Simulation summary

Formula  Space group  Case  Method  Result
CuAu  P6/mmm  -  PBEsol  DOS within ~0.2 eV of EF 0.327 states/eV per atom
PdGa  Pm-3m  -  r2SCAN+rVV10  DOS within ~0.2 eV of EF 0.332 states/eV per atom; Fermi velocity averaged over the Fermi surface 9.130 10⁵ m/s
NbCo2Cu  Fm-3m  +1.5% biaxial strain in the (001) plane  SCAN  DOS within ~0.2 eV of EF 0.334 states/eV per atom; Fermi velocity averaged over the Fermi surface 3.319 10⁵ m/s; strain energy per atom 2.839 meV atom⁻¹; average of the two in-plane principal stresses (tension taken as positive) 2.942 GPa
ordered InP0.25Sb0.75  P3m1  on the lattice of In4AsSb3  r2SCAN  DOS within ~0.2 eV of EF 0.041 states/eV per atom
Mo2GaC MAX phase  P6_3/mmc  -  HSE06  DOS within ~0.2 eV of EF 0.455 states/eV per atom
TiRuNiAl  P4mm  -  HSE06  DOS within ~0.2 eV of EF 0.222 states/eV per atom; Fermi velocity averaged over the Fermi surface 6.198 10⁵ m/s
CaRh2InSi  I4mm  at 5 GPa  LDA  DOS within ~0.2 eV of EF 0.420 states/eV per atom
In5N4P  R3m  at 20 GPa  WC  DOS within ~0.2 eV of EF 0.059 states/eV per atom